First-principles data

Ru(CH3CH)(ads) → Ru(ads) + CH3CH(ads) on Ru(10-11) was studied in rev-vdW-DF2 (remark: an earlier saddle may be higher), where its r(Ru···C) of the scissile bond in the transition structure equals 2.83 Å, its imaginary frequency of the transition state (magnitude, rigid slab) equals 227 1/cm, its Bader charge on the adsorbate in the transition state (net) equals -0.42 e and its ZPE difference between transition state and initial state equals -0.04 eV.